Computed values

* TaNbCN (Pmm2), using the TaWCN cell parameters: PW91 DOS near E_F (about ±0.2 eV) 0.511 states/eV per atom, ⟨v_F⟩ 3.875 10⁵ m/s
* Mg3Li2Au (P-3m1), biaxially strained by +1.5% in the (10-10) plane, cell otherwise fixed: PBEsol DOS near E_F (about ±0.2 eV) 0.345 states/eV per atom, strain energy per atom 2.542 meV/atom, ⟨σ_∥⟩ (tension positive) 1.652 GPa
* TiCr3Al2C2 (P3m1): LAK DOS near E_F (about ±0.2 eV) 0.494 states/eV per atom
* Mo4S3 (R-3m), using the Mo4Se3 cell parameters: PBE+D3(BJ) DOS near E_F (about ±0.2 eV) 0.568 states/eV per atom
* A15 V3Pd (Pm-3n): LDA DOS near E_F (about ±0.2 eV) 1.489 states/eV per atom
* Fe2Pt2Co3 (I4/mmm): PBE DOS near E_F (about ±0.2 eV) 1.071 states/eV per atom, near-E_F spin polarization -68.05 %, largest local spin magnetic moment μ_spin 2.762 μB
* Ag3In (I4/mmm), external pressure of 6 GPa: LDA DOS near E_F (about ±0.2 eV) 0.282 states/eV per atom, ⟨v_F⟩ 12.75 10⁵ m/s
* Mg2Pb (Fm-3m): PBE (remark: doubtful) DOS near E_F (about ±0.2 eV) 0.132 states/eV per atom
* CSi3 (P-4m2): PBEsol DOS near E_F (about ±0.2 eV) 0.151 states/eV per atom, ⟨v_F⟩ 4.039 10⁵ m/s
* NbHfSi2 (Pmmn): PBE DOS near E_F (about ±0.2 eV) 0.418 states/eV per atom
* Ni2Al (P-3m1): AM05 DOS near E_F (about ±0.2 eV) 0.575 states/eV per atom
* ordered Ta0.5Nb0.5Mo (P2/m), uniaxial [100] strain of +2.4%: PBEsol DOS near E_F (about ±0.2 eV) 0.647 states/eV per atom, ⟨v_F⟩ 6.182 10⁵ m/s, strain energy per atom 3.793 meV/atom, uniaxial normal stress (compression negative) 3.443 GPa
* Ta3NbC4 (Cmmm): PW91 DOS near E_F (about ±0.2 eV) 0.324 states/eV per atom
* InNaO (P4/mmm), +2.25% isotropic strain within the (110) plane: PBEsol DOS near E_F (about ±0.2 eV) 0.224 states/eV per atom, strain energy per atom 7.685 meV/atom, ⟨σ_∥⟩ (tension positive) 3.284 GPa
* GaBPSb (Pmm2): PBE DOS near E_F (about ±0.2 eV) 0.380 states/eV per atom, ⟨v_F⟩ 7.033 10⁵ m/s
* LiIn (Pm-3m): PBEsol DOS near E_F (about ±0.2 eV) 0.290 states/eV per atom, ⟨v_F⟩ 12.42 10⁵ m/s